Simulation summary

Li2MgZnCl6 in R3 / DFT (r2SCAN) / hole mass (in the ab plane) 4.1 m_e / hole mass (along c) 2.1 m_e
YRh3Ge2 in P63/mmc / DFT (r2SCAN) / permittivity at 633 nm (ε1) 3.1 / permittivity at 633 nm (ε2) 16
LiBa$_3$Ir$_2$O$_9$ in P6$_3$/mmc, #194 / DFT (r2SCAN) / electron mass (in the ab plane) 3.4 m_e / electron mass (along c) 13 m_e
CaLaFeCrO$_6$ in Pc, #7 / hybrid DFT (HSE06) / theoretical least direct gap 2.17 eV
C$_{16}$H$_{20}$BrN in P2$_1$, #4 / r2SCAN + spin-orbit coupling / valence spin splitting 2 meV / conduction spin splitting 0.00 meV
YPd$_5$Sn in P4/mmm, #123 / DFT (r2SCAN) / field gradient Vzz (Y) -1.19 ×10²¹ V/m² / field gradient's asymmetry (Y) 0.00 / field gradient Vzz (Sn) -3.50 ×10²¹ V/m² / field gradient's asymmetry (Sn) 0.00
Mn2Rh in Pnma / DFT (r2SCAN) / resistivity times mean free path along worst axis 30.1 ×10⁻¹⁶ Ω m²
Sc$_4$IrPt$_3$ in Pmmm, #47, 193Ir Mössbauer spectroscopy / DFT (r2SCAN) / isomer shift against Ir metal (Ir) 1.40 mm/s
MgNiSn in P4/nmm, #129 / hybrid DFT (HSE06) / theoretical band gap 0.00 eV
Mg$_2$Ir$_3$P in R$\bar{3}$m, #166 / DFT (r2SCAN) / resistivity times mean free path along worst axis 24.3 ×10⁻¹⁶ Ω m²
Rh$_4$Sn$_5$ in Fmmm, #69 / DFT (r2SCAN) / theoretical band gap 0.00 eV
Ba2HI2F in P-4m2 / r2SCAN+rVV10 shifted to the HSE06 gap / onset of direct absorption at 1 per μm 4.70 eV / theoretical onset above band gap 0.16 eV / onset of direct absorption at 10 per μm 5.12 eV / direct absorption at 589 nm 0.00 per μm / efficiency of an ideal solar cell 0.5 μm thick by direct absorption 0.0 %
terbium ferroborate in R32, #155 / r2SCAN+U / electron mass (in the ab plane) 30 m_e / electron mass (along c) 28 m_e
AgInAl$_4$Te$_8$ in C2, #5 / r2SCAN+rVV10 shifted to the HSE06 gap / theoretical onset above band gap 0.61 eV / onset of direct absorption at 10 per μm 2.83 eV / direct absorption at 589 nm 2.3 per μm / efficiency of an ideal solar cell 0.5 μm thick by direct absorption 19.1 %
Cu$_5$SnAs in P4/mmm, #123 / DFT (r2SCAN) / states at the Fermi level 0.26 per eV per atom
Mn$_2$Pd$_4$Pt$_3$ in C2/m, #12 / DFT (r2SCAN) / field gradient Vzz (Mn) -1.05 ×10²¹ V/m² / field gradient's asymmetry (Mn) 0.94 / quadrupole coupling size (Mn) 8.38 MHz / highest NQR line (Mn) 2.24 MHz
YbV$_4$O$_8$ in P2$_1$/c, #14 / r2SCAN+U / electrons per atom (filled shells, Yb 5d) 1.0 / band centre from the Fermi level (filled shells, Yb 5d) -5.17 eV / electrons per atom (filled shells, Yb 4f) 13.3 / band centre from the Fermi level (filled shells, Yb 4f) -1.46 eV / electrons per atom (filled shells, V 3d) 3.1 / band centre from the Fermi level (filled shells, V 3d) -3.03 eV
NbPtGa in P6$_3$/mmc, #194 / DFT (r2SCAN) / resistivity times mean free path along worst axis 16.3 ×10⁻¹⁶ Ω m²
Sc$_3$ZrRu$_2$ in P4/mmm, #123 / DFT (r2SCAN) / energy of formation -0.41 eV/atom
K2LiVF6 in Fm-3m / hybrid DFT (HSE06) / sizes of the largest moments within atomic spheres (V) 1.54 μB
SrPd$_6$Al$_{12}$ in R$\bar{3}$m, #166 / DFT (r2SCAN) / absorption of a small sphere in water (400 to 700 nm) 12 μm²/μm³ / absorption of a small sphere in water (700 to 1350 nm) 3.7 μm²/μm³
Tl$_2$Cu$_2$CrSe$_4$ in C2/m, #12 / DFT (r2SCAN) / energy of formation -0.48 eV/atom
C$_{10}$H$_{14}$B$_2$CdCl$_4$N$_2$O$_4$ in P$\bar{1}$, #2 / r2SCAN+rVV10 / bulk modulus 21 GPa
Cs3Re2OCl10 in I4/mmm / r2SCAN+rVV10 / theoretical band gap 0.30 eV
Cs$_2$LiCr$_3$F$_{12}$ in R$\bar{3}$m, #166 / r2SCAN+U / electron mass (in the ab plane) 2.6 m_e
CaCu$_2$GeSe$_4$ in I$\bar{4}$2m, #121 / DFT (r2SCAN) / mean Bader charge (Ca) 1.52 e / mean Bader charge (Cu) 0.41 e / mean Bader charge (Ge) 1.00 e / mean Bader charge (Se) -0.84 e
Na2CeMgS4 in P2/m / DFT (r2SCAN) / distance to the next valence band 0.01 eV
Pd2AuZn9 in P4/mmm / DFT (r2SCAN) / plasma frequency 8.17 eV / rms Fermi velocity 12.1 ×10⁵ m/s / resistivity times mean free path 9.15 ×10⁻¹⁶ Ω m² / lowest plasma frequency 7.94 eV / highest plasma frequency 8.28 eV / resistivity times mean free path along best axis 8.99 ×10⁻¹⁶ Ω m²
Cu$_4$GeS$_4$ in P2$_1$/c, #14 / DFT (r2SCAN) / band centre from the valence band top (filled shells, S 3p) -4.58 eV
Pr$_3$WO$_6$(BO$_3$) in P6$_3$, #173 / DFT (r2SCAN) / electron density of states mass 3.5 m_e / effective density of conduction states at 300 K 1.7e+20 per cm³ / distance to the next conduction band 0.14 eV / hole mass 5.3 m_e / hole density of states mass 12 m_e / effective density of valence states at 300 K 1e+21 per cm³
Ni$_3$TiSe$_2$S$_2$ in Cmm2, #35 / DFT (r2SCAN) / shear modulus 22.6 GPa / Young's modulus 56.6 GPa / Poisson ratio 0.25 / density 4.72 g/cm³ / hydrostatic bulk modulus 37.7 GPa / universal anisotropy index 0.30
TaNb3W4 in Pmmm / DFT (r2SCAN) / states at Fermi level with spin-orbit coupling 0.68 per eV per atom / cohesive energy with spin-orbit coupling 7.16 eV/atom